| crystal | symmetry | functional | remark | density [g/cm³] |
|---|---|---|---|---|
| hexagonal Mo₄SnGeC₂ | P6̄m2 | r²SCAN | - | 8.87 |
| rhombohedral Fe₃AlGe | R3̄m | r²SCAN | elastically unstable | 6.48 |
| tetragonal Co₄AuGa₅ | P4/mmm | r²SCAN | elastically unstable | 10.2 |
| orthorhombic BaPt₂Si | Pnma | r²SCAN | - | 10.2 |
| orthorhombic HoAsS | Pnma | r²SCAN | - | 7.38 |
| monoclinic C₁₇H₁₁CoN₃O₄ | Pc | r2SCAN+rVV10 | - | 1.77 |
| orthorhombic GeTe₃ | Pmm2 | r2SCAN+rVV10 | - | 6.29 |
| tetragonal SmGa₆ | P4/nbm | r²SCAN | - | 7.00 |